[RS-DDH+SOC] ordered Mg0.2Zn0.8Se0.6Te0.4 [R3m], +2% (0001) biaxial strain, out-of-plane dimension fixed: calculated minimum direct band gap = 1.270 eV
[hybrid DFT (HSE06)] AlIn2BP4 [Amm2]: calculated minimum direct band gap = 0.991 eV
[r²SCAN0] elpasolite ScKCs2Cl6: calculated minimum direct band gap = 6.820 eV
[DFT (r2SCAN)] Mg3LiRbO4 [Cm], constrained to the RbLiCd3O4 lattice: calculated minimum direct band gap = 3.296 eV